juangodoyite Na2CuC2O6 [No. 14], magnesium replacing sodium, 1 out of 8
functional: HSE06 hybrid DFT
theoretical widest DOS gap near the Fermi level E_F: 2.245 eV
theoretical energy of the lowest unoccupied state relative to the highest occupied state: 0.112 eV
net μ_spin per cell: 3 Bohr magnetons
largest atomic spin magnetic moment: 0.729 Bohr magnetons

Si2N2O (disilicon dinitride oxide) [No. 36], antimony replacing oxygen, 25% Sb doping
functional: GW (G₀W₀@r2SCAN)
theoretical widest DOS gap near the Fermi level E_F: 2.363 eV
theoretical energy of the lowest unoccupied state relative to the highest occupied state: 1.954 eV

In6Al2P5As3 [No. 1]
functional: r2SCANh
theoretical widest DOS gap near the Fermi level E_F: 1.601 eV
theoretical energy of the lowest unoccupied state relative to the highest occupied state: 1.601 eV

MgCd2STe2 [No. 8], vanadium replacing cadmium (site 3 of 4), 1 out of 12
functional: HSE06 hybrid DFT
theoretical widest DOS gap near the Fermi level E_F: 1.235 eV
theoretical energy of the lowest unoccupied state relative to the highest occupied state: 1.235 eV
net μ_spin per cell: 3 Bohr magnetons
largest atomic spin magnetic moment: 2.704 Bohr magnetons